{"formula": "tetragonal NaLaPI", "sg": "P4/mmm, no. 123", "case": "on the lattice of NaLaAsI", "xc": "DFT (PBE)", "Hill shear modulus [GPa]": 21.71, "polycrystalline Young's modulus (Hill) [GPa]": 53.73, "stiffness matrix element C11 [GPa]": 79.19, "stiffness matrix element C12 [GPa]": 28.77, "stiffness matrix element C13 [GPa]": 9.90}
{"formula": "21R-silicon carbide", "case": "+1.5% uniaxial strain along [0001], other dimensions held", "expt.": "unstrained SiC (4H, P63mc): hole mass = 1 m_e (density-of-states)", "xc": "PBE+D3(BJ)", "hole effective mass (harmonic mean over directions) [m_e]": 0.725}
{"formula": "orthorhombic CuAuSn8", "sg": "C222, no. 21", "xc": "DFT (PBE)", "heat of formation [eV atom⁻¹]": 0.02}
{"formula": "GaAl5Sb3As3", "sg": "P3m1", "xc": "hybrid DFT (HSE06)", "computed band gap [eV]": 0.72}
{"formula": "rhombohedral Li2TaNbO6", "sg": "R3, no. 146", "case": "at 4 GPa", "xc": "DFT (r2SCAN)", "volume per atom [Å^3/atom]": 10.2}
{"formula": "monoclinic ScAl3O6", "sg": "Cm, no. 8", "case": "on the lattice of ScGa3O6", "xc": "DFT (PBEsol)", "remark": "doubtful: this method may have relaxed the cell to another structure than the given one", "computed band gap [eV]": 4.02}
{"formula": "monoclinic HfSiO4 (hafnium silicate)", "sg": "C2, no. 5", "case": "at 4 GPa", "xc": "r²SCAN+rVV10", "hole effective mass (harmonic mean over directions) [m_e]": 2.922}
{"formula": "monoclinic PbMg2SeTe2", "sg": "Cm, no. 8", "xc": "r²SCAN+rVV10", "computed band gap [eV]": 1.44}
{"formula": "tetragonal SiTi", "sg": "I-4m2, no. 119", "expt.": "SiTi (orthorhombic, Pnma): density = 4.24 g/cm³", "xc": "DFT (PBE)", "ρ_calc [g/cm^3]": 3.935, "mean NN distance [Å]": 2.518, "a-axis length [Å]": 4.849, "c [Å]": 2.726, "avg. NN distance at the Ti site (6 neighbors) [Å]": 2.588}
{"formula": "MgCd2S2Se", "sg": "P3m1", "xc": "DFT (PBEsol)", "lowest zone-center optical phonon frequency (negative if imaginary) [cm-1]": 34.29}
{"formula": "orthorhombic La3Ru8B6", "sg": "Fmmm, no. 69", "xc": "DFT (PBE)", "density of states within about 0.4 eV of the Fermi energy [states/eV per atom]": 0.704}
{"formula": "Co2Ni2GeSi3", "sg": "Pm", "case": "+2.4% biaxial strain in the (001) plane, other dimensions held", "xc": "WC", "density of states within about 0.2 eV of the Fermi energy [states/eV per atom]": 0.399, "strain energy [meV/atom]": 18.09, "avg. in-plane stress (+ = tension) [GPa]": 9.382}